Calculated properties

tetragonal CeNi₂Sn₂ (P4/nmm, #129); r2SCAN meta-GGA; largest atomic moment: 0.96 μB; magnetisation: 0.00 T; size of the spin polarisation at Fermi level: 0.00 %; lead of parallel spins over the best other order: -9 meV per magnetic atom